Compound & Space group & Functional & Result \\
\hline
Al3MgY5 & P63/mcm & r2SCAN & nearest neighbours (Y–Al) 3.02 Å; nearest neighbours (Y–Mg) 3.22 Å; nearest neighbours (Y–Y) 3.26 Å \\
C16H15ClN2O & P-1 & r2SCAN+rVV10 & nearest neighbours (H–N) 1.03 Å; nearest neighbours (C–H) 1.08 Å; nearest neighbours (C–N) 1.16 Å; nearest neighbours (C–O) 1.24 Å; nearest neighbours (C–C) 1.36 Å; nearest neighbours (C–Cl) 1.74 Å \\
Ga3AuPt2Mg3 & P-62m & r2SCAN & nearest neighbours (Pt–Ga) 2.58 Å; nearest neighbours (Au–Ga) 2.69 Å; nearest neighbours (Mg–Au) 2.80 Å \\
Rb2SnTeSe2 & P-1 & r2SCAN+rVV10 & nearest neighbours (Sn–Se) 2.47 Å; nearest neighbours (Sn–Te) 2.69 Å; nearest neighbours (Rb–Se) 3.34 Å \\
AgNiTi & I4mm & r2SCAN & nearest neighbours (Ti–Ni) 2.51 Å; nearest neighbours (Ti–Ag) 2.69 Å \\
Pb2BaO2Te & P21/m & r2SCAN+rVV10 & nearest neighbours (Pb–O) 2.19 Å; nearest neighbours (Ba–O) 2.64 Å; nearest neighbours (Pb–Te) 3.08 Å \\
Ru2WV5 & I4/mmm & r2SCAN & nearest neighbours (V–Ru) 2.60 Å; nearest neighbours (V–V) 2.60 Å; nearest neighbours (V–W) 2.60 Å \\
BaCa2 & C2/m & r2SCAN & nearest neighbours (Ca–Ca) 3.90 Å; nearest neighbours (Ba–Ca) 4.13 Å \\
PtY3N & Cmcm & r2SCAN & nearest neighbours (Y–N) 2.43 Å; nearest neighbours (Y–Pt) 2.91 Å \\
ZnPt12Rh3 & P4/mmm & r2SCAN & nearest neighbours (Pt–Pt) 2.75 Å; nearest neighbours (Pt–Zn) 2.75 Å; nearest neighbours (Rh–Pt) 2.75 Å \\
C42H30N2O2 & P-1 & r2SCAN+rVV10 & nearest neighbours (H–O) 0.98 Å; nearest neighbours (C–H) 1.08 Å; nearest neighbours (C–C) 1.21 Å; nearest neighbours (N–N) 1.26 Å; nearest neighbours (C–O) 1.43 Å \\
MoMnPd4 & P4/mmm & r2SCAN & nearest neighbours (Mn–Pd) 2.68 Å; nearest neighbours (Mo–Pd) 2.74 Å \\
LaAgBi2 & P4/nmm & r2SCAN+rVV10 & nearest neighbours (Ag–Bi) 2.95 Å; nearest neighbours (Bi–Bi) 3.21 Å; nearest neighbours (La–Bi) 3.33 Å \\
SnCuCoHf & F-43m & r2SCAN & nearest neighbours (Co–Sn) 2.71 Å; nearest neighbours (Hf–Co) 2.71 Å; nearest neighbours (Hf–Cu) 2.71 Å \\
AlLi4KO4 & P21/c & r2SCAN & nearest neighbours (Al–O) 1.74 Å; nearest neighbours (Li–O) 1.83 Å; nearest neighbours (K–O) 2.83 Å \\
Ru5Rh3 & Pmm2 & r2SCAN & nearest neighbours (Ru–Ru) 2.63 Å; nearest neighbours (Ru–Rh) 2.65 Å; nearest neighbours (Rh–Rh) 2.66 Å \\
C12H12N4O7 & P21 & r2SCAN+rVV10 & nearest neighbours (H–N) 1.03 Å; nearest neighbours (H–O) 1.03 Å; nearest neighbours (C–H) 1.08 Å; nearest neighbours (C–O) 1.23 Å; nearest neighbours (O–N) 1.23 Å; nearest neighbours (C–N) 1.34 Å \\
PdCa5O6 & C2/m & r2SCAN & nearest neighbours (Ca–O) 2.35 Å; nearest neighbours (Pd–O) 2.37 Å \\
VTiGaO6 & P42nm & r2SCAN & nearest neighbours (V–O) 1.80 Å; nearest neighbours (Ti–O) 1.89 Å; nearest neighbours (Ga–O) 1.94 Å \\
Ga6Cu3Ca2 & P-62m & r2SCAN & nearest neighbours (Cu–Ga) 2.39 Å; nearest neighbours (Ca–Ga) 3.14 Å \\
ZrMoAl & Amm2 & r2SCAN & nearest neighbours (Mo–Mo) 2.57 Å; nearest neighbours (Al–Al) 2.59 Å; nearest neighbours (Mo–Al) 2.60 Å; nearest neighbours (Zr–Al) 3.06 Å \\
Cu4PdLa & P-6m2 & r2SCAN & nearest neighbours (Cu–Cu) 2.53 Å; nearest neighbours (Pd–Cu) 2.59 Å; nearest neighbours (La–Pd) 2.99 Å \\
Ti8Sn2Sb & C2/m & r2SCAN & nearest neighbours (Ti–Ti) 2.74 Å; nearest neighbours (Ti–Sb) 2.79 Å; nearest neighbours (Ti–Sn) 2.86 Å \\
Ga8Pd3Y3 & Immm & r2SCAN & nearest neighbours (Ga–Ga) 2.53 Å; nearest neighbours (Pd–Ga) 2.55 Å; nearest neighbours (Y–Ga) 3.07 Å; nearest neighbours (Y–Pd) 3.07 Å \\